Computed values

According to LAK on r2SCAN geometries, a Ga atom (neighbours O at 1.83, 1.84 and 1.88 Å; nearest metal Ga at 3.16 Å; 1.89 Å from the defect) with the most spin in its sphere at an O vacancy (charge +1; the missing O was bonded to 2 In, 1 Ga and 1 Zn; nearest metals Ga at 1.9 Å, In at 2.4 Å, In at 2.5 Å, Zn at 2.5 Å and In at 3.6 Å) in amorphous oxide with a metal composition of In:Ga:Zn = 3:1:1 (remark: not checked against measurements; a learned potential made the glass; it may ionize in a larger cell; the isotropic part lacks core polarization; this form is never the stable one in HSE06) has an isotropic ⁶⁹Ga hyperfine coupling of 1627 MHz, a principal ⁶⁹Ga hyperfine value (smallest in size) of 1572 MHz, a principal ⁶⁹Ga hyperfine value (middle in size) of 1574 MHz and a principal ⁶⁹Ga hyperfine value (largest in size) of 1734 MHz. At the r2SCAN+rVV10 level, Ce-doped monoclinic Hf0.5Zr0.5O2 (P21/c) with 6.25% of cation sites substituted (Hf15Zr15Ce2O64 SQS supercell, one configuration, matched to the polar phase's (001) plane at +2% biaxial strain, own lowest-energy orientation) shows an effective coordination number of Ce of 6.6, a mean bond length of Ce of 2.247 Å, an effective coordination number of Hf of 6.7, a mean bond length of Hf of 2.128 Å, an effective coordination number of Zr of 6.7 and a mean bond length of Zr of 2.142 Å. According to transition-state theory with Eckart tunneling on PBE0-D3(BJ)//ωB97X-D3(BJ), the gas-phase abstraction pathway from AlF3 + H to AlF2 + HF has a log10 of the rate constant in cm³ molecule⁻¹ s⁻¹ (100 °C, high-pressure limit) of -19.3, a log10 of the rate constant in cm³ molecule⁻¹ s⁻¹ (200 °C, high-pressure limit) of -17.3, a log10 of the rate constant in cm³ molecule⁻¹ s⁻¹ (300 °C, high-pressure limit) of -16.1 and a log10 of the rate constant in cm³ molecule⁻¹ s⁻¹ (400 °C, high-pressure limit) of -15.2. At the HSE06 hybrid DFT level, Hf0.25Zr0.75O2 in the monoclinic P21/c structure with 4.69% O-site vacancies, uncompensated (zero pressure, one Zr24Hf8O61 SQS) (remark: not checked against measurements) shows a computed band gap (counting any defect levels) of 1.57 eV. According to HSE06 hybrid DFT, Au(Si)–H(i) in diamond cubic silicon (N↑ − N↓ equivalent to 1 μB at q = +1 and 2 μB at q = 0) (remark: the spin is unsure) has a mass-weighted displacement ΔQ between the charge states (+1/0) of 1.32 amu^½ Å and a largest displacement of an atom between the charge states (+1/0) of 0.08 Å. According to RPBE//rev-vdW-DF2, cyclo[CCHCHCHCHCH](ads) → cyclo[CCCHCHCHCH](ads) + H(ads) over Al-terminated RuAl (100) has an activation barrier from the adsorbed reactant of 1.43 eV. According to r2SCAN meta-GGA, F on N's site in Si2ON2 in Cmc21 has a Bader charge of the F atom (defect charge +2) of -0.92 e, a Bader charge of the F atom (defect charge 0) of -0.91 e, a Bader charge of the F atom (defect charge -1) of -0.90 e and a Bader charge of the F atom (defect charge -2) of -0.88 e. According to r2SCAN+rVV10, Pca2₁ ZrO2 with Ga on 12.5% and Ta on 12.5% of the cation sites (zero pressure, one Zr24Ga4Ta4O64 SQS) (remark: not checked against measurements) has a mean optical permittivity of 5.02. At the rev-vdW-DF2 level, Al(CH2CHCH2)Cl* → Al(CH2CHCH2)* + Cl* on Al/Ir-terminated IrAl(110) (remark: this method puts whole depositions too far uphill) shows a reaction energy (each species adsorbed separately) of 0.75 eV. According to r2SCAN+rVV10//rev-vdW-DF2, the reaction NH3* → NH2* + H* on Ru(0001) precovered with 11.8 O per nm² (1.02 nm² cell) (remark: not checked against measurements) has a reaction energy (each species adsorbed separately) of 1.27 eV. According to ωB97M-V/SMD//B3LYP-D4, the aqueous cleavage of the In-O bond of In(OH)2(H2O)-OSi(OH)3 (a cluster model of a silicate of In) by OH⁻ (3 further explicit waters, etchant at 1 mol/L, hydrolysis) (remark: this method missed its lab check; includes the metal's uptake of water; the metal may hold too few waters; forms with a further bridge, which can be much lower, were left out) has a Gibbs energy of the reactant complex relative to the separated reactants (25 °C) of -59.0 kJ/mol, a Gibbs energy of the transition state relative to the separated reactants (In-O breaks, 25 °C) of -34.6 kJ/mol and a Gibbs energy of the product complex relative to the separated reactants (25 °C) of -40.0 kJ/mol. According to transition-state theory on HSE06-D3(BJ)//r2SCAN+rVV10, the reaction N-H* + MoO2Cl2 → N-MoO2Cl* + HCl at a full inhibitor layer of benzoic acid (bound by PhCOOH + NH2* → C7H5O2* + NH3; 4.3 per nm²), less one molecule per cell, on a-Si3N4 with an areal density of 4.3 per nm² for NH2 and 4.3 per nm² for NH (at a gas pressure of 10 Pa, in a 1.16 nm² simulation cell) (remark: not checked against measurements; an unconfirmed saddle; its edge-sharing tetrahedra may be unusually reactive; one patch of a glass that a learned potential made; the slab has a lower form; with estimated vibrations) has a log10 of the net rate per site in s⁻¹, ignoring competing reactions (250 °C) of -3.6, a log10 of the net rate per site in s⁻¹, ignoring competing reactions (400 °C) of -2.9 and a log10 of the net rate per site in s⁻¹, ignoring competing reactions (550 °C) of -2.5. According to DFT-LDA, zinc blende Al0.75Sc0.25N doped with 16.7% In on the cation sites (zero pressure, one Al28Sc12In8N48 SQS) (remark: not checked against measurements) has a lattice constant a of 4.552 Å. According to r2SCAN-D4/SMD//B3LYP-D4 with no outer waters and a literature proton hydration energy, the aqueous-phase reaction C3H7NO2 = C3H6NO2⁻ + H⁺ (ligand, in any protonation state: L-alaninate) (remark: the same calculation in ωB97M-V/SMD missed its lab check; the method's mean absolute error on like measurements is 3.4 log units) has a pKa at 25 °C of 11.8. At the r2SCAN-D4//PBE0-D3(BJ) level, the gas-phase reaction Ti(MeCp)(OMe)3 → Ti(MeCp)(OMe)2 + OMe (remark: not checked against measurements) shows a bond dissociation enthalpy at 298 K of 358.0 kJ/mol. According to PBE0-D3(BJ)//ωB97X-D3(BJ), the gas-phase electron-impact dissociative ionization Ru(N2) + e⁻ → Ru⁺ + N2 + 2e⁻ (remark: not checked against measurements; an atom's spin-orbit lowering may be too small) has a thermochemical threshold energy at 0 K of 8.00 eV. According to DFT-LDA, Ti-alloyed polar Pca2₁ Hf0.5Zr0.5O2 with Ti on 6.25% of cation sites (ε = -2% (biaxial), (111) film, Hf15Zr15Ti2O64 SQS supercell, uniform P reversal, spacer and polar layers trading places) (remark: the same calculation in r2SCAN+rVV10 missed its lab check; real films switch at far lower fields) has an intrinsic coercive field from the path's steepest slope (forward) of 11.8 MV/cm and an intrinsic coercive field from the path's steepest slope (backward) of 11.7 MV/cm. According to PBEsol + Landauer transport, Cu replacing Si at a (110) twin boundary in NiSi (MnP-type) (solute coverage of 1.47 nm⁻²) (remark: the same calculation in r2SCAN missed its lab check on pure metals' clean boundaries; may not be converged) has a specific resistance added to the clean boundary's of 0.060 fΩ m², a specific resistance of 1.21 fΩ m², a mean electron reflection probability of 42.8 % and a Landauer conductance per area of 0.3530 ×10¹⁵ S/m². At the PBEsol + Kubo-Greenwood level, a random distribution of Si on the Ta sublattice of tantalum disilicide (TaSi2) in P6_222 (37% of Ta sites, equivalent to 12.2 per 100 total lattice sites, no thermal vibrations, isotropic average) (remark: not checked against measurements; the lattice partly rebuilt itself on relaxing) shows a residual resistivity of 163 μΩ cm and a residual resistivity per defect concentration of 13 μΩ cm per % of sites. At the r2SCAN meta-GGA level, an In atom (bonded to 6 O; 3.64 Å from the defect) at interstitial H (charge -1; as a hydroxyl; nearest metals Zn at 2.0 Å, In at 2.4 Å, In at 2.7 Å, In at 2.7 Å and In at 3.0 Å) in amorphous In-Zn oxide (In:Zn = 1:1) (remark: such values missed their lab check, which had only other elements; a learned potential made the glass; metals trap two of the electrons, and in HSE06 such forms are almost never as stable as charge +1) shows a quadrupole coupling C_Q of ¹¹⁵In of -122 MHz and a field-gradient asymmetry η of 0.79. According to LC-ωPBE-D3(BJ)/SMD//B3LYP-D4, the etch reaction of Si(OH)3-SiH3 with NH4⁺/F⁻ (silicon cluster model, Si-Si bond breaking, aqueous) (1 M pre-complexed etchant, +3 explicit H2O, associative route) (remark: this method missed its lab check) has a Gibbs energy of the reactant complex relative to the separated reactants (25 °C) of 17.6 kJ/mol, a Gibbs energy of the first transition state relative to the separated reactants (Si-F forms, 25 °C) of 45.5 kJ/mol, a Gibbs energy of the first intermediate relative to the separated reactants (adduct, 25 °C) of 34.5 kJ/mol, a Gibbs energy of the second transition state relative to the separated reactants (Si-Si breaks, 25 °C) of 74.8 kJ/mol, a Gibbs energy of the second intermediate relative to the separated reactants (with the bond broken and a new group on the center, 25 °C) of 49.6 kJ/mol and a Gibbs energy of the third transition state relative to the separated reactants (H transfer, 25 °C) of 46.9 kJ/mol. According to r2SCAN meta-GGA, an O atom (bonded to 2 In, 1 Ga and 1 Zn; 3.41 Å from the defect) at interstitial H (charge -1; as a hydroxyl; nearest metals Ga at 2.3 Å, Ga at 2.4 Å, Ga at 3.0 Å, Ga at 3.0 Å and Ga at 3.1 Å) in low-density a-InGaZnO4 (ρ = 5.53 g/cm³) (remark: such values missed their lab check; a learned potential made the glass; metals trap two of the electrons, and in HSE06 such forms are almost never as stable as charge +1; includes a lasting rearrangement of the glass) has a quadrupole coupling C_Q of ¹⁷O of -2.70 MHz and a field-gradient asymmetry η of 0.63. According to r2SCAN+rVV10, the reaction Si-C + HBr → Si-Br + H-C of one molecule with one Si-C bond in amorphous SiBCN with 8% H (modelled as Si28B24N54C8H10) (at one 1.77 Å bond picked for a low product, with the attacked Si bonded to 2 N and 1 C, and the leaving C to 1 B and 2 Si at angles of 110° and 117° to the bond, in the product) (remark: the glass is a bond-switching model; other bonds change too; the molecule splits at another bond first; the attacked bond doesn't fully break) has a distance from the attacked Si to the leaving C of 1.89 Å, a distance from the attacked Si to the molecule's Br of 2.30 Å, a distance from the molecule's Br to the transferred H of 3.54 Å and a distance from the leaving C to the transferred H of 1.10 Å. At the r2SCAN+rVV10 level, PhSH adsorbed on amorphous SiO2 with 2.1 OSiMe3 and 2.1 OH per nm² (associative (non-dissociative) adsorption at 0.69 nm⁻²) (remark: one small patch, and a learned potential made the glass) shows a net Bader charge on the adsorbate of 0.05 e and a vacuum level shift on adsorption of -0.18 eV.